Calculated properties

compound & symmetry & case & theory & remark & result \\
\hline
BaLaO$_4$Sr$_2$ & Cm & - & hybrid DFT (HSE06) & - & density of states within about 0.4 eV of the Fermi energy 0.192 states/eV per atom; max. Γ phonon freq. (computed cell) 369.8 1/cm; formation energy referenced to the C2/m phases of Ba$_3$LaO$_4$ and Sr$_3$LaO$_4$ 0.857 meV/atom \\
BGaNbTa & Cm & - & DFT (r2SCAN) & - & density of states within about 0.4 eV of the Fermi energy 0.323 states/eV per atom; max. Γ phonon freq. (computed cell) 713.1 1/cm; formation energy referenced to the R3m phases of Ta$_2$GaB and Nb$_2$GaB -1.048 meV/atom \\
Al$_4$C$_2$MnRe$_3$Y$_2$ & Fmmm & - & DFT (PBEsol) & - & density of states within about 0.4 eV of the Fermi energy 0.541 states/eV per atom; spin polarisation in the vicinity of the Fermi level -3.58 %; G$_H$ 90.96 GPa; VRH-averaged elastic modulus E 231.1 GPa; largest atomic spin magnetic moment 1.275 Bohr magnetons; Voigt-Reuss-Hill Poisson ratio ν$_{VRH}$ 0.270 \\
AlCHf$_2$ & C2/m & - & BEEF-vdW & - & density of states within about 0.4 eV of the Fermi energy 0.321 states/eV per atom \\
Rh$_9$Ta$_2$Zr & P$\bar{3}$m1 & +2% uniaxial strain along [11-20], other dimensions held & HSE03 & - & density of states within about 0.4 eV of the Fermi energy 0.471 states/eV per atom; elastic strain energy 8.551 meV/atom; uniaxial stress (tension positive) 9.199 GPa \\
MoReS$_8$Sn$_2$ & P3m1 & - & hybrid DFT (HSE06) & - & density of states within about 0.4 eV of the Fermi energy 0.144 states/eV per atom \\
Cu$_2$S$_2$Te$_2$V & Cmm2 & - & HSE06+D3(BJ) & - & density of states within about 0.4 eV of the Fermi energy 0.206 states/eV per atom; formation energy referenced to the P$\bar{4}$2m phases of Cu$_2$VS$_4$ and Cu$_2$VTe$_4$ -46.84 meV/atom \\
La6Sb2Se3S & C2 & - & DFT (PBEsol) & - & density of states within about 0.4 eV of the Fermi energy 0.524 states/eV per atom; G$_H$ 35.75 GPa; VRH-averaged elastic modulus E 91.66 GPa; Voigt-Reuss-Hill Poisson ratio ν$_{VRH}$ 0.282; longitudinal wave speed c$_L$ in a polycrystal 4.276 km s⁻¹; speed of sound (shear waves, polycrystal) 2.356 km s⁻¹ \\
AsBi$_2$Ga$_3$ & Cmc2$_1$ & on the lattice of Ga3AsSb2 & DFT (PBEsol) & - & density of states within about 0.4 eV of the Fermi energy 0.098 states/eV per atom \\
Fe2Al & I4/mmm & - & DFT (PBEsol) & - & density of states within about 0.4 eV of the Fermi energy 1.008 states/eV per atom; spin polarisation in the vicinity of the Fermi level 9.39 %; max. Γ phonon freq. (computed cell) 345.6 1/cm; largest atomic spin magnetic moment 1.863 Bohr magnetons \\
Cu$_4$ScSn & F$\bar{4}$3m & - & LDA (VWN) & - & density of states within about 0.4 eV of the Fermi energy 0.600 states/eV per atom \\
Zr4FeNi & I422 & - & vdW-DF3-opt2 & - & density of states within about 0.4 eV of the Fermi energy 1.215 states/eV per atom; formation energy referenced to the I4/mcm phases of Zr$_2$Ni and Zr$_2$Fe 14.20 meV/atom \\
MgCd3In2Bi2 & Fmmm & - & DFT (PBEsol) & - & density of states within about 0.4 eV of the Fermi energy 0.428 states/eV per atom; max. Γ phonon freq. (computed cell) 178.6 1/cm \\
CoLa$_2$NiSe$_6$ & R$\bar{3}$ & - & rSCAN & - & density of states within about 0.4 eV of the Fermi energy 0.517 states/eV per atom \\
As$_2$BeSr$_2$ & Cmc2$_1$ & - & WC & - & density of states within about 0.4 eV of the Fermi energy 0.092 states/eV per atom \\
Au$_8$Cu$_3$Mn & C2/m & - & DFT (r2SCAN) & - & density of states within about 0.4 eV of the Fermi energy 0.304 states/eV per atom; spin polarisation in the vicinity of the Fermi level -7.80 %; max. Γ phonon freq. (computed cell) 218.8 1/cm; largest atomic spin magnetic moment 4.288 Bohr magnetons \\
Mo$_2$O$_8$W & P$\bar{3}$m1 & +1.5% biaxial strain in the (0001) plane & hybrid DFT (HSE06) & - & density of states within about 0.4 eV of the Fermi energy 0.227 states/eV per atom \\
Au$_4$Ta & I4/m & - & DFT (r2SCAN) & - & density of states within about 0.4 eV of the Fermi energy 0.612 states/eV per atom \\
AlTe & Fm-3m & - & DFT (PBEsol) & - & density of states within about 0.4 eV of the Fermi energy 0.382 states/eV per atom \\
Nb5Pb & P2/m & - & WC & - & density of states within about 0.4 eV of the Fermi energy 0.841 states/eV per atom \\
Mg2LaScMn4Al2 & C222 & - & r²SCAN+SOC & - & density of states within about 0.4 eV of the Fermi energy 0.776 states/eV per atom; largest atomic spin magnetic moment 2.307 Bohr magnetons; maximum absolute m$_{orb}$ over all atomic sites 0.007 Bohr magnetons \\
InLu$_2$O$_6$Sn$_3$ & C2/m & -3% biaxial strain in the (010) plane & DFT (r2SCAN) & - & density of states within about 0.4 eV of the Fermi energy 0.122 states/eV per atom; mean in-plane stress σ$_∥$ (positive = tensile) -7.351 GPa \\
BGaNSb & Cm & - & DFT (r2SCAN) & - & density of states within about 0.4 eV of the Fermi energy 0.118 states/eV per atom \\
MoO$_6$Sr$_2$W & P$\bar{1}$ & - & LDA+U & - & density of states within about 0.4 eV of the Fermi energy 0.353 states/eV per atom \\
TiMoGeC3 & P3m1 & -1.6% biaxial strain in the (0001) plane & hybrid DFT (HSE06) & - & density of states within about 0.4 eV of the Fermi energy 0.107 states/eV per atom; elastic strain energy 8.449 meV/atom; mean in-plane stress σ$_∥$ (positive = tensile) -6.801 GPa \\
D0c AlPt$_3$ & - & - & HISS & - & density of states within about 0.4 eV of the Fermi energy 0.366 states/eV per atom \\
fluorite-type CoSi2 & Fm-3m & - & LAK & doubtful & density of states within about 0.4 eV of the Fermi energy 0.296 states/eV per atom \\
NPSc$_2$ & P4/mmm & - & DFT-LDA & - & density of states within about 0.4 eV of the Fermi energy 0.097 states/eV per atom; max. Γ phonon freq. (computed cell) 482.7 1/cm \\
Ir2CdAl & Cmmm & - & r²SCAN+SOC & - & density of states within about 0.4 eV of the Fermi energy 0.434 states/eV per atom \\
Ir$_3$Mn & P4/mmm & +1.5% biaxial strain in the (110) plane & MS1 & not the ground state & density of states within about 0.4 eV of the Fermi energy 0.963 states/eV per atom; largest atomic spin magnetic moment 3.137 Bohr magnetons \\
PbSi$_2$SnTe$_6$ & P312 & - & HSEsol & - & density of states within about 0.4 eV of the Fermi energy 0.236 states/eV per atom \\
As$_3$Ga$_2$In$_4$N$_3$ & P3m1 & - & vdW-DF3-opt2 & - & density of states within about 0.4 eV of the Fermi energy 0.146 states/eV per atom \\